DFT results

vdW-DF2 predicts that triclinic C10H18Br2N4S2Sn in P-1 (remark: doubtful: the cell's symmetry or starting geometry may have kept it from a lower structure) has a harmonic mean of the directional hole effective masses of 3.940 m_0.